Simulation summary

CuPd(110) on TiO2(001) (anatase structure); r²SCAN+rVV10 with HSE06 band edges; electron barrier: 0.41 eV
rhombohedral GeTe (11-20)/zircon-type HfSiO4 (100) interface; r²SCAN+rVV10 with HSE06 band edges; valence offset (film less substrate): 4.56 eV; conduction offset (film less substrate): -2.03 eV
Ti5Si3 on Si(001), with segregated Bi; r²SCAN; interface energy: 1.22 J/m²
TaN (11-20) (P-6m2) on top of orthorhombic CaNb2O4 (010); r²SCAN+rVV10 with HSE06 band edges (remark: this method failed a lab check: a barrier's change between two metals on one substrate); electron barrier: 2.08 eV; hole barrier: 0.01 eV